{"formula": "Au2KPSe4", "sg": "I222", "xc": "DFT (r2SCAN)", "a [angstrom]": 6.442, "unit-cell parameter b [angstrom]": 8.277, "cell length c [angstrom]": 8.548, "calculated density [g/cm3]": 5.683, "mean nearest-neighbour distance [angstrom]": 2.447, "P–neighbour distance averaged over the 4 closest atoms [angstrom]": 2.242}
{"formula": "antiperovskite Ca3OSn", "case": "substitutional Bi on the Sn site (Bi_Sn), on 1 of 8 sublattice sites", "xc": "DFT (r2SCAN)", "a [angstrom]": 4.819, "mean distance between the dopant and its 12 nearest neighbours [angstrom]": 3.451, "ΔV_atom/V_atom [%]": 0.032}
{"formula": "intermetallic Fe4Pt4Ni5", "sg": "P-1", "case": "substitutional Co on the Ni site (Co_Ni) (next to 4 Fe and 8 Ni), on 1 of 10 sublattice sites", "xc": "DFT (PBEsol)", "a [angstrom]": 3.671, "unit-cell parameter b [angstrom]": 6.859, "cell length c [angstrom]": 6.860, "mean distance between the dopant and its 12 nearest neighbours [angstrom]": 2.502, "ΔV_atom/V_atom [%]": -0.070}
{"formula": "intermetallic NbVMo6", "sg": "P4/mmm", "case": "substitutional Re on the Mo site (Re_Mo) (site 2 of 3), on 1 of 24 sublattice sites", "xc": "DFT (r2SCAN)", "a [angstrom]": 4.445, "cell length c [angstrom]": 6.291, "mean distance between the dopant and its 8 nearest neighbours [angstrom]": 2.730, "ΔV_atom/V_atom [%]": -0.271}